transition-state theory on optB88-vdW//r2SCAN+rVV10 (no better than guessing on published processes) gives the initial uptake of MoCl5 after the inhibitor (dimethylamino)trimethylsilane (100 Pa; a layer with a one-molecule gap in each cell wherever it stays) on clean C54-TiSi2(001) relative to a-SiO2 with a surface coverage of 4.1 OH nm⁻² (precursor at 10 Pa) (remark: r2SCAN+rVV10 missed its lab check on sticking probabilities; first steps on ideal surfaces, not a film's selectivity; one patch of a glass that a learned potential made; the slab has a lower form; this approach missed its lab check on selectivity) an orders of magnitude in uptake-rate ratio, TiSi2(001) over SiO2, at 250 °C of 5.6.